VAlMg<sub>2</sub>O<sub>6</sub> in R3, #146 | r2SCAN (remark: signs depend on the cell's orientation) | piezoelectric coefficient d<sub>11</sub>: -4.0 pC/N | piezoelectric coefficient d<sub>14</sub>: 5.2 pC/N | piezoelectric coefficient d<sub>15</sub>: 46.9 pC/N | piezoelectric coefficient d<sub>22</sub>: 12.9 pC/N | piezoelectric coefficient d<sub>31</sub>: 1.8 pC/N | piezoelectric coefficient d<sub>33</sub>: 10.6 pC/N
VNbSrO<sub>6</sub> in P3, #143 | r2SCAN (remark: signs depend on the cell's orientation) | piezoelectric coefficient d<sub>11</sub>: -4.4 pC/N | piezoelectric coefficient d<sub>14</sub>: -6.0 pC/N | piezoelectric coefficient d<sub>15</sub>: 11.1 pC/N | piezoelectric coefficient d<sub>22</sub>: 2.6 pC/N | piezoelectric coefficient d<sub>31</sub>: 0.6 pC/N | piezoelectric coefficient d<sub>33</sub>: 1.8 pC/N
hexagonal gadolinium indate | PBEsol (remark: signs depend on the cell's orientation) | piezoelectric coefficient d<sub>15</sub>: 0.3 pC/N | piezoelectric coefficient d<sub>31</sub>: -0.4 pC/N | piezoelectric coefficient d<sub>33</sub>: 0.5 pC/N
V<sub>3</sub>SnO<sub>9</sub> in Cc, #9 | r²SCAN+U and HSE06 (remark: signs depend on the cell's orientation) | piezoelectric coefficient d<sub>31</sub>: -0.5 pC/N | piezoelectric coefficient d<sub>32</sub>: -0.8 pC/N | piezoelectric coefficient d<sub>33</sub>: 1.0 pC/N | piezoelectric coefficient d<sub>35</sub>: 0.1 pC/N
BaPbGeO4 in P212121 | r2SCAN (remark: signs depend on the cell's orientation) | piezoelectric coefficient d<sub>14</sub>: 2.5 pC/N | piezoelectric coefficient d<sub>25</sub>: 0.1 pC/N | piezoelectric coefficient d<sub>36</sub>: 5.8 pC/N
InZnAgSe<sub>3</sub> in Cm, #8 | r²SCAN+rVV10 and r²SCAN (remark: signs depend on the cell's orientation) | piezoelectric coefficient d<sub>31</sub>: -1.0 pC/N | piezoelectric coefficient d<sub>32</sub>: 2.3 pC/N | piezoelectric coefficient d<sub>33</sub>: -1.6 pC/N | piezoelectric coefficient d<sub>35</sub>: -5.2 pC/N
Zn<sub>2</sub>HgMgSe<sub>4</sub> in I-42m, #121 | r²SCAN+rVV10 and r²SCAN (remark: signs depend on the cell's orientation) | piezoelectric coefficient d<sub>14</sub>: 8.7 pC/N | piezoelectric coefficient d<sub>36</sub>: 4.3 pC/N
In<sub>4</sub>CuAg<sub>3</sub>Te<sub>8</sub> in P-4, #81 | r²SCAN+rVV10 and r²SCAN (remark: signs depend on the cell's orientation) | piezoelectric coefficient d<sub>14</sub>: 3.9 pC/N | piezoelectric coefficient d<sub>15</sub>: -0.4 pC/N | piezoelectric coefficient d<sub>31</sub>: 0.1 pC/N | piezoelectric coefficient d<sub>36</sub>: 2.7 pC/N
TaCu<sub>3</sub>TeSe<sub>2</sub>S in Cm, #8 | r2SCAN (remark: signs depend on the cell's orientation) | piezoelectric coefficient d<sub>31</sub>: -2.7 pC/N | piezoelectric coefficient d<sub>32</sub>: 3.1 pC/N | piezoelectric coefficient d<sub>33</sub>: 0.3 pC/N | piezoelectric coefficient d<sub>35</sub>: 0.7 pC/N
MgZn4Se5 in P3m1 | r2SCAN (remark: signs depend on the cell's orientation) | piezoelectric coefficient d<sub>15</sub>: 4.4 pC/N | piezoelectric coefficient d<sub>22</sub>: 1.0 pC/N | piezoelectric coefficient d<sub>31</sub>: 0.9 pC/N | piezoelectric coefficient d<sub>33</sub>: -1.3 pC/N
SrB<sub>2</sub>Se<sub>4</sub> in Cc, #9 | r2SCAN (remark: signs depend on the cell's orientation) | piezoelectric coefficient d<sub>31</sub>: 6.6 pC/N | piezoelectric coefficient d<sub>32</sub>: -10.2 pC/N | piezoelectric coefficient d<sub>33</sub>: 10.3 pC/N | piezoelectric coefficient d<sub>35</sub>: 4.8 pC/N
GeSi in P-6m2, #187 | r2SCAN (remark: signs depend on the cell's orientation) | piezoelectric coefficient d<sub>22</sub>: 0.5 pC/N
InSbTe<sub>3</sub> in R3m, #160 | r²SCAN+rVV10 and r²SCAN (remark: signs depend on the cell's orientation) | piezoelectric coefficient d<sub>15</sub>: 412 pC/N | piezoelectric coefficient d<sub>22</sub>: 82.6 pC/N | piezoelectric coefficient d<sub>31</sub>: -0.2 pC/N | piezoelectric coefficient d<sub>33</sub>: 22.3 pC/N
CuYS<sub>2</sub> in P2<sub>1</sub>2<sub>1</sub>2<sub>1</sub>, #19 | r2SCAN (remark: signs depend on the cell's orientation) | piezoelectric coefficient d<sub>14</sub>: 7.1 pC/N | piezoelectric coefficient d<sub>25</sub>: 1.2 pC/N | piezoelectric coefficient d<sub>36</sub>: -1.9 pC/N
SnAl<sub>2</sub>O<sub>4</sub> in Ama2, #40 | r2SCAN (remark: signs depend on the cell's orientation) | piezoelectric coefficient d<sub>15</sub>: 11.6 pC/N | piezoelectric coefficient d<sub>24</sub>: 52.0 pC/N | piezoelectric coefficient d<sub>31</sub>: 1.9 pC/N | piezoelectric coefficient d<sub>32</sub>: 6.6 pC/N | piezoelectric coefficient d<sub>33</sub>: 1.3 pC/N
CuSeO<sub>3</sub>·2H<sub>2</sub>O in P2<sub>1</sub>2<sub>1</sub>2<sub>1</sub>, #19 | r²SCAN and HSE06 (remark: signs depend on the cell's orientation) | piezoelectric coefficient d<sub>14</sub>: 0.2 pC/N | piezoelectric coefficient d<sub>25</sub>: -1.0 pC/N | piezoelectric coefficient d<sub>36</sub>: -7.3 pC/N
BaInAlF6 in P3m1 | r2SCAN (remark: signs depend on the cell's orientation) | piezoelectric coefficient d<sub>15</sub>: -0.2 pC/N | piezoelectric coefficient d<sub>22</sub>: -25.8 pC/N | piezoelectric coefficient d<sub>31</sub>: -0.4 pC/N | piezoelectric coefficient d<sub>33</sub>: 26.6 pC/N
VCu<sub>3</sub>Te<sub>2</sub>Se<sub>2</sub> in Cmm2, #35 | r2SCAN (remark: signs depend on the cell's orientation) | piezoelectric coefficient d<sub>15</sub>: 7.4 pC/N | piezoelectric coefficient d<sub>24</sub>: -8.2 pC/N | piezoelectric coefficient d<sub>31</sub>: 1.2 pC/N | piezoelectric coefficient d<sub>32</sub>: -3.6 pC/N | piezoelectric coefficient d<sub>33</sub>: 0.7 pC/N
NbP<sub>2</sub>S<sub>6</sub> in P1, #1 | r²SCAN+rVV10 and HSE06 (remark: signs depend on the cell's orientation) | piezoelectric coefficient d<sub>21</sub>: -0.7 pC/N | piezoelectric coefficient d<sub>22</sub>: 1.5 pC/N | piezoelectric coefficient d<sub>23</sub>: 1.3 pC/N | piezoelectric coefficient d<sub>24</sub>: 4.3 pC/N | piezoelectric coefficient d<sub>25</sub>: -5.8 pC/N | piezoelectric coefficient d<sub>26</sub>: 1.5 pC/N
V<sub>3</sub>WP<sub>6</sub>O<sub>24</sub> in P1, #1 | r²SCAN+U and HSE06 (remark: signs depend on the cell's orientation) | piezoelectric coefficient d<sub>31</sub>: -0.2 pC/N | piezoelectric coefficient d<sub>32</sub>: -0.5 pC/N | piezoelectric coefficient d<sub>33</sub>: 0.6 pC/N | piezoelectric coefficient d<sub>34</sub>: -2.0 pC/N | piezoelectric coefficient d<sub>35</sub>: -0.7 pC/N | piezoelectric coefficient d<sub>36</sub>: 1.1 pC/N
RuNiZr<sub>2</sub>Sb<sub>2</sub> in I-42d, #122 | r2SCAN (remark: signs depend on the cell's orientation) | piezoelectric coefficient d<sub>14</sub>: 4.9 pC/N | piezoelectric coefficient d<sub>36</sub>: 5.7 pC/N
Be<sub>2</sub>TeSe in I-42d, #122 | r2SCAN (remark: signs depend on the cell's orientation) | piezoelectric coefficient d<sub>14</sub>: 4.4 pC/N | piezoelectric coefficient d<sub>36</sub>: 4.3 pC/N
wurtzite-derived zinc silicon nitride | r2SCAN (remark: signs depend on the cell's orientation) | piezoelectric coefficient d<sub>15</sub>: -2.9 pC/N | piezoelectric coefficient d<sub>24</sub>: -2.4 pC/N | piezoelectric coefficient d<sub>31</sub>: -1.2 pC/N | piezoelectric coefficient d<sub>32</sub>: -1.3 pC/N | piezoelectric coefficient d<sub>33</sub>: 2.2 pC/N
Zn4V2O9 in P21 | r2SCAN (remark: signs depend on the cell's orientation) | piezoelectric coefficient d<sub>34</sub>: 4.7 pC/N | piezoelectric coefficient d<sub>36</sub>: -7.8 pC/N
ScNb<sub>3</sub>P<sub>6</sub>O<sub>24</sub> in R3, #146 | r2SCAN (remark: signs depend on the cell's orientation) | piezoelectric coefficient d<sub>11</sub>: -0.3 pC/N | piezoelectric coefficient d<sub>14</sub>: 1.1 pC/N | piezoelectric coefficient d<sub>15</sub>: 0.2 pC/N | piezoelectric coefficient d<sub>22</sub>: 0.5 pC/N | piezoelectric coefficient d<sub>31</sub>: 0.9 pC/N | piezoelectric coefficient d<sub>33</sub>: -1.9 pC/N
potassium octafluorotantalate(V) (K<sub>3</sub>TaF<sub>8</sub>) in P6<sub>3</sub>mc, #186 | r2SCAN (remark: signs depend on the cell's orientation) | piezoelectric coefficient d<sub>15</sub>: 4.6 pC/N | piezoelectric coefficient d<sub>31</sub>: 3.7 pC/N | piezoelectric coefficient d<sub>33</sub>: -10.9 pC/N
dirubidium disulfide (Rb<sub>2</sub>S<sub>2</sub>) in P-62m, #189 | r²SCAN+rVV10 and r²SCAN (remark: signs depend on the cell's orientation) | piezoelectric coefficient d<sub>11</sub>: -3.2 pC/N
MgFeVP<sub>4</sub>O<sub>14</sub> in P1, #1 | r²SCAN+U and HSE06 (remark: signs depend on the cell's orientation) | piezoelectric coefficient d<sub>21</sub>: -0.2 pC/N | piezoelectric coefficient d<sub>22</sub>: -2.0 pC/N | piezoelectric coefficient d<sub>23</sub>: -2.4 pC/N | piezoelectric coefficient d<sub>24</sub>: 0.6 pC/N | piezoelectric coefficient d<sub>25</sub>: 0.6 pC/N | piezoelectric coefficient d<sub>26</sub>: -3.5 pC/N
NiGeS in Pca2<sub>1</sub>, #29 | r2SCAN (remark: signs depend on the cell's orientation) | piezoelectric coefficient d<sub>15</sub>: -0.4 pC/N | piezoelectric coefficient d<sub>24</sub>: -2.4 pC/N | piezoelectric coefficient d<sub>31</sub>: -1.5 pC/N | piezoelectric coefficient d<sub>32</sub>: 0.0 pC/N | piezoelectric coefficient d<sub>33</sub>: 0.5 pC/N
V<sub>4</sub>SrO<sub>10</sub> in Cm, #8 | r²SCAN+U and HSE06 (remark: signs depend on the cell's orientation) | piezoelectric coefficient d<sub>31</sub>: -1.2 pC/N | piezoelectric coefficient d<sub>32</sub>: 0.0 pC/N | piezoelectric coefficient d<sub>33</sub>: 3.7 pC/N | piezoelectric coefficient d<sub>35</sub>: 1.7 pC/N
CrCo<sub>3</sub>Se<sub>4</sub> in P-43m, #215 | r²SCAN+U and HSE06 (remark: signs depend on the cell's orientation) | piezoelectric coefficient d<sub>11</sub>: 11.0 pC/N | piezoelectric coefficient d<sub>12</sub>: 5.9 pC/N | piezoelectric coefficient d<sub>13</sub>: -1.2 pC/N | piezoelectric coefficient d<sub>15</sub>: 33.5 pC/N | piezoelectric coefficient d<sub>24</sub>: -0.4 pC/N | piezoelectric coefficient d<sub>26</sub>: -7.4 pC/N
CoMnTiSi in F-43m, #216 | r2SCAN (remark: signs depend on the cell's orientation) | piezoelectric coefficient d<sub>14</sub>: -4.7 pC/N